Ti3N [P6_322, No. 182], neutral interstitial Ar atom (Ar_{i}), 24-atom supercell / r²SCAN / maximum displacement of a host atom from its unrelaxed position 0.172 angstrom
La8SiBi5 [I-4, No. 82], neutral interstitial He atom (He_{i}), 28-atom supercell / r²SCAN / maximum displacement of a host atom from its unrelaxed position 0.090 angstrom
Mg2FeO4 [Fddd], neutral O interstitial, 28-atom cell / r²SCAN / maximum displacement of a host atom from its unrelaxed position 0.563 angstrom
PdCu3 [P6_3/mmc, No. 194], neutral interstitial H atom (H_{i}), 24-atom supercell / r²SCAN / maximum displacement of a host atom from its unrelaxed position 0.046 angstrom
Ba3Rh2BiO9 [P-3m1], neutral O interstitial, 30-atom cell / r²SCAN / maximum displacement of a host atom from its unrelaxed position 0.745 angstrom
Zr6Al2P [P-62m], neutral Zr interstitial, 27-atom cell / r²SCAN / maximum displacement of a host atom from its unrelaxed position 2.257 angstrom
SnHfGe2O7 [C2, No. 5], neutral interstitial F atom (F_{i}), 33-atom supercell / HSE / maximum displacement of a host atom from its unrelaxed position 0.669 angstrom
KAu2PSe4 [I222, No. 23], neutral Au vacancy defect (v_{Au}), 32-atom supercell / r²SCAN / maximum displacement of a host atom from its unrelaxed position 0.203 angstrom
La2Y3LuO9 [P3m1], neutral Li interstitial, 45-atom cell / r²SCAN / maximum displacement of a host atom from its unrelaxed position 0.213 angstrom
Li3PS4 [Pmn2_1, No. 31], neutral antisite P on the S sublattice (P_{S}) (site 1 of 3), 32-atom supercell / r²SCAN / maximum displacement of a host atom from its unrelaxed position 0.209 angstrom
Au8CuGe2 [C2/m, No. 12], neutral interstitial N atom (N_{i}), 33-atom supercell / r²SCAN / maximum displacement of a host atom from its unrelaxed position 0.732 angstrom
Ga4AlBP6 [P3m1, No. 156], neutral antisite Al on the B sublattice (Al_{B}), 48-atom supercell / r²SCAN / maximum displacement of a host atom from its unrelaxed position 0.251 angstrom
Na2MoF6 [P-31m, No. 162], neutral F interstitial (F_{i}), 27-atom supercell / r²SCAN / maximum displacement of a host atom from its unrelaxed position 2.494 angstrom
YScIn2N4 [I4/mmm], neutral F interstitial, 32-atom cell / r²SCAN / maximum displacement of a host atom from its unrelaxed position 1.629 angstrom
Pb2SnS2Se [Pm], neutral O interstitial, 24-atom cell / r²SCAN / maximum displacement of a host atom from its unrelaxed position 0.650 angstrom
Ta2Nb [I4/mmm, No. 139], neutral interstitial O atom (O_{i}), 27-atom supercell / r²SCAN / maximum displacement of a host atom from its unrelaxed position 0.371 angstrom
AuCu2 [P6_3/mmc, No. 194], neutral interstitial C atom (C_{i}), 36-atom supercell / r²SCAN / maximum displacement of a host atom from its unrelaxed position 0.601 angstrom
Ba2Pt6AlP [R-3m], neutral Ba interstitial, 30-atom cell / r²SCAN / maximum displacement of a host atom from its unrelaxed position 1.024 angstrom
TiVCSi [Pmm2, No. 25], neutral C interstitial (C_{i}), 32-atom supercell / r²SCAN / maximum displacement of a host atom from its unrelaxed position 0.079 angstrom
Ca2MnPd9 [P4/mmm, No. 123], neutral interstitial H atom (H_{i}), 24-atom supercell / r²SCAN / maximum displacement of a host atom from its unrelaxed position 0.021 angstrom
SnTiF6 [C2/c, No. 15], neutral interstitial H atom (H_{i}), 48-atom supercell / r²SCAN / maximum displacement of a host atom from its unrelaxed position 0.354 angstrom
SrBPO5 [P3_121, No. 152], neutral interstitial He atom (He_{i}), 24-atom supercell / HSE / maximum displacement of a host atom from its unrelaxed position 0.448 angstrom
IrPd2Zn5 [I4/mmm, No. 139], neutral interstitial C atom (C_{i}), 32-atom supercell / r²SCAN / maximum displacement of a host atom from its unrelaxed position 0.228 angstrom
Hf6VSb2 [P31m, No. 157], neutral Hf vacancy defect (Va_{Hf}) (14-fold site), 27-atom supercell / r²SCAN / maximum displacement of a host atom from its unrelaxed position 2.410 angstrom
La2AgSi [P21/m], neutral Si interstitial, 32-atom cell / r²SCAN / maximum displacement of a host atom from its unrelaxed position 2.571 angstrom
BaMn2As2O [P4/mmm, No. 123], neutral interstitial H atom (H_{i}), 24-atom supercell / GGA-PBEsol / maximum displacement of a host atom from its unrelaxed position 0.103 angstrom
Zr3InC [Pm-3m, No. 221], neutral interstitial B atom (B_{i}), 40-atom supercell / r²SCAN / maximum displacement of a host atom from its unrelaxed position 0.122 angstrom
Ag2Cu3Al2 [R3m], neutral Al vacancy (next to 6 Al and 6 Cu), 28-atom cell / r²SCAN / maximum displacement of a host atom from its unrelaxed position 0.060 angstrom
Na2AgP [Cmcm, No. 63], neutral Ag interstitial (Ag_{i}), 32-atom supercell / r²SCAN / maximum displacement of a host atom from its unrelaxed position 0.974 angstrom
BeV2O6 [C2, No. 5], neutral Be interstitial (Be_{i}), 36-atom supercell / HSE / maximum displacement of a host atom from its unrelaxed position 1.217 angstrom
TiSn3S4Te4 [Cm, No. 8], neutral S vacancy defect (v_{S}) (site 3 of 3), 24-atom supercell / r²SCAN (remark: doubtful: the cell, or its vacuum, may be too small for this result) / maximum displacement of a host atom from its unrelaxed position 0.570 angstrom
FePO4 [P-1], neutral H interstitial, 36-atom cell / r²SCAN / maximum displacement of a host atom from its unrelaxed position 0.197 angstrom